monoclinic Pt6La2As in C2/m
functional: r2SCAN
unscreened free-carrier plasma energy ħω_p: 3.35 eV
lowest principal unscreened plasma frequency: 3.02 eV
lowest plasmon excitation energy: 12.40 eV
Q_LSP (−ε′/ε″) at 633 nm: 0.04
solar absorptance at zero transmittance: 43 %
daylight transmittance of a 10 nm film: 26 %

monoclinic SnNaF5 in C2/c
functional: r2SCAN
theoretical direct band gap with SOC: 5.51 eV